Calculated properties

Crystal, Symmetry, System, Theory, Remark, Result
Ba₂Ag, P-3m1, "Cd atom occupying an Ag lattice site, 1 in 9", HSE06, -, density of electronic states g(E) within roughly 0.4 eV on either side of the Fermi level 0.940 states/eV per atom
ErIr2Si2, I4/mmm, "(100) surface, 4.0 Å film", MACE-MPA-0 (machine-learned potential), -, surface energy γ 1.84 J/m^2
MnFePdNi, P3m1, -, PBEsol, doubtful, density of electronic states g(E) within roughly 0.2 eV on either side of the Fermi level 1.068 states/eV per atom; ⟨vF⟩ 2.943 10⁵ m/s; spin polarisation of the electronic states near the Fermi level 0.81 %; max. atomic spin moment ms 1.573 Bohr magnetons
CaZnIn₄(110) surface, Cmcm, 8.6 Å film, PBEsol, doubtful, density of electronic states g(E) within roughly 0.2 eV on either side of the Fermi level 0.408 states/eV per atom
Y₃PSb₂(100) surface, I4/mmm, 10.5 Å film, HLE17, doubtful, density of electronic states g(E) within roughly 0.2 eV on either side of the Fermi level 0.296 states/eV per atom
In₃Al₃P₄As₂, P3m1, "neutral missing In atom (site 1 of 3), 36-atom cell", r2SCAN+D3(BJ), -, theoretical HOMO-LUMO energy gap ΔEHL 0.000 eV
CaIr2B2, Fddd, "(010) surface, 9.2 Å film", r2SCAN, -, WF 4.46 eV
CaFeO₂Cl, C2/m, -, PBEsol, "not the ground state; doubtful: the moment doesn't fit the electron count, so bands are partly filled on this k-mesh", density of electronic states g(E) within roughly 0.4 eV on either side of the Fermi level 0.417 states/eV per atom; spin polarisation of the electronic states near the Fermi level -45.42 %; max. atomic spin moment ms 3.041 Bohr magnetons
Pb₂SnS₃(001) surface, Immm, 18.6 Å film, TPSS, -, surface energy γ 0.38 J/m^2
Co₆BSnPb, F-43m, -, r2SCAN, -, V/N 12.8 Å³ per atom
AlBAs₂(11-20) surface, R3m, 9.2 Å film, PBEsol, -, IP 5.02 eV
Hg₂Zn₅S₆Te, R3m, "F atom occupying a S lattice site (site 2 of 6), 1 in 18", PBEsol, "doubtful: the moment doesn't fit the electron count, so bands are partly filled on this k-mesh", theoretical HOMO-LUMO energy gap ΔEHL 0.000 eV